Simulation summary

Crystal & Symmetry & System & Theory & Remark & Result \\
\hline
SnSi11 & R3 & +3% biaxial strain in the (0001) plane & HSE06 hybrid DFT & - & calculated band gap 0.8 eV \\
AlB5As6 & Amm2 & P = 2 GPa & PW91 & doubtful & DOS within ~0.4 eV of EF 0.096 states/eV per atom \\
NbWHf2Ge8 & Pmmm & - & DFT (PBEsol) & - & average volume per atom 16 Å^3/atom \\
CuOsCa2O6 & Fm-3m & - & MACE-MPA-0 (machine-learned potential) & - & lowest optical-branch frequency at the BZ center (negative for an imaginary mode) -239.5 cm^-1 \\